DFT results

IrPTe in P2_1/c by TPSS -> calculated energy band gap 0.69 eV
BaAu2SnSeS3 in P1 by evGW0@r²SCAN -> calculated energy band gap 2.20 eV
potassium indium bromide (K3InBr4) in I4/mmm, (100)-oriented surface, 13.1 Å film by HSE03 -> calculated energy band gap 3.44 eV
cesium selenide (Cs2Se3) in Cmc2_1 by HSE06@PBE -> calculated energy band gap 1.60 eV
intermetallic Fe3Pt5CoNi in Pm by r2SCAN meta-GGA -> calculated energy band gap 0.00 eV
intermetallic Sc3HfCu2(110) slab in P4mm, 9.0 Å film by r2SCAN meta-GGA -> calculated energy band gap 0.00 eV
indium antimonide (InSb), (110)-oriented film, about 8 Å thick, with N for the outermost Sb by HSE06 hybrid DFT -> calculated energy band gap 0.00 eV
intermetallic ZrMnCu4 in F-43m by DFT-LDA -> calculated energy band gap 0.00 eV
intermetallic TiCo2Al5 in P2/m by r2SCAN meta-GGA -> calculated energy band gap 0.00 eV
lead sulfide (PbS) in P6_3/mmc by SOGGA -> calculated energy band gap 0.00 eV; vs experiment: PbS (phase not stated): band gap 0.4 eV (195 K)
wolframite-type GaNbO4 by B3PW91 -> calculated energy band gap 5.05 eV
BaSiS3 in C2/m by HSE12+SOC -> calculated energy band gap 4.23 eV